crystal  space group  system  theory  magnetic moment [μB/atom]  expt.
cuprokalininite (CuCr2S4)  -  external pressure of 1.5 GPa  HSEsol  0.76  CuCr2S4 (spinel, Fd-3m) at ambient pressure: saturation moment per atom = 0.71 μB (approximate value)
Mg2MnV2O8  C2/c, #15  -  PBE+U  0.39  -